## silanol-terminated SiO<sub>2</sub> (α-cristobalite, (101) face) with 4.9 single ≡Si–OH sites per nm², C atom (bonded to 3 H and 2 Al) of intact adsorbed Al2Me6, coverage = 0.61/nm2
r²SCAN+rVV10 results
remark: partly dissociated, with a bond stretched by over 18%
smallest bonded C–H distance: 1.09 Å
d<sub>max</sub>(C–H): 1.10 Å
smallest bonded C–Al distance: 2.01 Å
d<sub>max</sub>(C–Al): 2.36 Å
Δz above the uppermost heavy atom of the adsorbate-free surface: 2.1 Å